Simulation summary

When Ir2SbAsTe2 (P21, monoclinic) is calculated with r2SCAN, the decomposition energy (negative if stable) is 25 meV/atom.

We ran r2SCAN on KCuCoO3 (C2/c, monoclinic) and found that its decomposition energy (negative if stable) is 95 meV/atom.

When fluorite-type rhodium dihydride is calculated with r2SCAN, the decomposition energy (negative if stable) is 22 meV/atom and the density of states at the Fermi energy is 0.24 per eV per atom.

We ran r2SCAN on Ag5Fe3Al2S10 (Pm) and found that its decomposition energy (negative if stable) is 29 meV/atom and its E_coh is 3.85 eV per atom.

We ran r2SCAN+U on Fe3VO6 (Pna21, orthorhombic) and found that its decomposition energy (negative if stable) is 39 meV/atom.

We ran PBE on Ca2Sc3Ge2Si2 (P21/c, monoclinic) and found that its decomposition energy (negative if stable) is 36 meV/atom, its E_coh is 4.37 eV per atom and its density of states at the Fermi energy is 0.67 per eV per atom.

We ran r2SCAN+rVV10 on LiOsO4 (C2/m, monoclinic) and found that its decomposition energy (negative if stable) is 61 meV/atom.

When Li10Be2O7 (P-1) is calculated with PBE, the decomposition energy (negative if stable) is 34 meV/atom.

When KAgFe2Te4 (P2) is calculated with r2SCAN+rVV10, the decomposition energy (negative if stable) is 42 meV/atom.

We ran r2SCAN+U on Ni2PtO4 (Cmmm) and found that its decomposition energy (negative if stable) is 28 meV/atom.

We ran r2SCAN on TlFeS2 (I-42d) and found that its decomposition energy (negative if stable) is 43 meV/atom.

When BaPd4Ge4 (I4/m, tetragonal) is calculated with r2SCAN, the decomposition energy (negative if stable) is 40 meV/atom and the density of states at the Fermi energy is 0.29 per eV per atom.

We ran r2SCAN+rVV10 on RbWMo2S3 (Pm, monoclinic) and found that its decomposition energy (negative if stable) is 21 meV/atom and its density of states at the Fermi energy is 0.03 per eV per atom.

When AlTiTaO6 (P2) is calculated with r2SCAN, the decomposition energy (negative if stable) is 17 meV/atom.

We ran r2SCAN on Li2HgSiO4 (I-42m) and found that its decomposition energy (negative if stable) is 22 meV/atom.

We ran r2SCAN on Lu6VSb2 (P-62m, hexagonal) and found that its decomposition energy (negative if stable) is -8 meV/atom and its density of states at the Fermi energy is 0.42 per eV per atom.

When Cu3MnFeS4 (I-42m) is calculated with r2SCAN, the decomposition energy (negative if stable) is 63 meV/atom, the E_coh is 3.99 eV per atom and the density of states at the Fermi energy is 0.34 per eV per atom.

When CeIrSi (Pnma, orthorhombic) is calculated with r2SCAN, the decomposition energy (negative if stable) is 23 meV/atom.

When Sr2NbMoO6 (P21/c, monoclinic) is calculated with r2SCAN, the decomposition energy (negative if stable) is 1 meV/atom.

We ran r2SCAN+rVV10 on LiAgCl2 (P63mc, hexagonal) and found that its decomposition energy (negative if stable) is 28 meV/atom.

We ran r2SCAN on CsAg2F5 (C2/c, monoclinic) and found that its decomposition energy (negative if stable) is 34 meV/atom.

We ran HSE06+D3 on gallium(II) selenide (GaSe) (C2/m, monoclinic) and found that its decomposition energy (negative if stable) is 45 meV/atom.

We ran r2SCAN+rVV10 on SrSnN2 (R-3m, rhombohedral) and found that its decomposition energy (negative if stable) is 55 meV/atom.

When CuNbO3 (C2/m) is calculated with r2SCAN, the decomposition energy (negative if stable) is 32 meV/atom.

When Li2MgGeS4 (I-4, tetragonal) is calculated with r2SCAN, the decomposition energy (negative if stable) is 7 meV/atom.

When Pd5Cu10Sn3 (I4mm, tetragonal) is calculated with r2SCAN, the decomposition energy (negative if stable) is 89 meV/atom and the density of states at the Fermi energy is 0.34 per eV per atom.

When LiScAsH (P-6m2) is calculated with PBE, the decomposition energy (negative if stable) is 131 meV/atom.

When Pb5Ta2O8I4 (P1, triclinic) is calculated with r2SCAN+rVV10, the decomposition energy (negative if stable) is 51 meV/atom.

We ran PBE on YPt4Si2 (P42/mnm, tetragonal) and found that its decomposition energy (negative if stable) is 28 meV/atom.

When LiMgTiOsO6 (R3, rhombohedral) is calculated with r2SCAN, the decomposition energy (negative if stable) is 52 meV/atom.

When AgBiSnSe3 (C2/m, monoclinic) is calculated with r2SCAN+rVV10, the decomposition energy (negative if stable) is 28 meV/atom.

We ran r2SCAN+rVV10 on potassium tetrabromomercurate(II) (K2HgBr4) (Fd-3m, cubic) and found that its decomposition energy (negative if stable) is 56 meV/atom.